Calculated properties

When tetragonal ordered Sr₀.₅Ca₀.₅RhSi in P4mm is calculated with r²SCAN, the mean atoms-in-molecules (AIM) basin volume for Sr is 23.3 Å^3, the mean atoms-in-molecules (AIM) basin volume for Ca is 17.5 Å^3, the mean atoms-in-molecules (AIM) basin volume for Rh is 19.8 Å^3 and the mean atoms-in-molecules (AIM) basin volume for Si is 26.6 Å^3.